Calculations on the Sc3MgN(310) surface (space group No. 221) with r2SCAN yield a surface energy of 1.55 J/m2.

Calculations on Rh2O3(II)-type In2O3 with r2SCAN yield a magnetic moment of 0.00 μB/atom.

Calculations on the MnGa7(BF4)8(10-1) surface (space group No. 1) with r2SCAN yield a surface energy of 0.11 J/m2.

Calculations on the Zn2InPN4(210) surface (space group No. 7) with r2SCAN yield a surface energy of 1.68 J/m2.

Calculations on the NaCd(111) surface (space group No. 227) with r2SCAN yield a surface energy of 0.34 J/m2.

Calculations on Ag2BeGeSe4 (space group No. 82) with DD-r2SCANH with spin-orbit coupling yield a theoretical band gap of 1.78 eV.

With r2SCAN, we obtain for MoNi9Zn2 (space group P4/mmm) a formation energy of -0.11 eV/atom.

With r2SCAN, we obtain for Zr3NiB3 (space group No. 63) a volume of 12.9 Å³/atom.

Calculations on HfTa3Ga2 (space group No. 42) with r2SCAN yield a density of 13.77 g/cm³, an energy above competing phases of 21 meV/atom, a cohesive energy of 6.34 eV/atom and a states at Fermi level of 0.51 per eV per atom.

With r2SCAN+rVV10, we obtain for the Mg2CdTe3(010) surface (space group No. 9) a semilocal electron affinity of 3.41 eV and a semilocal ionisation energy of 5.96 eV.

Calculations on Li5Nb6O18 (space group P1) with r2SCAN yield a density of 4.57 g/cm³, an energy above competing phases of 54 meV/atom and a cohesive energy of 6.08 eV/atom.

With r2SCAN+rVV10, we obtain for Ti3SiN (space group No. 63) a bulk modulus of 192 GPa.